Crystal, Space group, Case, Functional, Remark, Workfunction [eV], experiment
hcp hafnium, P63/mmc, "(10-10) surface plane, slab thickness = 8.2 Å", revPBE, -, 3.75, Hf (P63/mmc): work function = 3.93 eV
cubic rhenium ditelluride (ReTe2), Pa-3, "(001) surface plane, slab thickness = 13.1 Å", PBE, -, 4.04, -
tetragonal Co2Si2Zr, I4/mmm, "(100) surface plane, slab thickness = 5.6 Å", PBEsol, -, 4.57, -
CaAlSi, -, "(11-20) film, about 10 Å thick (on the ordered crystal's own axes), with Cd for the outermost Ca", PBEsol, -, 4.66, -
tungsten diselenide (WSe2), -, "Nb_W in a sheet, 25% Nb doping", PBE, -, 5.30, -
L12 Fe3Ni, Pm-3m, "(111) surface plane, slab thickness = 6.1 Å", PBEsol, -, 5.05, -
rhombohedral GaSeTeTl, R3m, "two-dimensional structure, N = 3 layers", MS2, doubtful, 4.63, -
MoCrSi2, P21, "(001) surface, 9.4 Å film", PBEsol, -, 4.08, -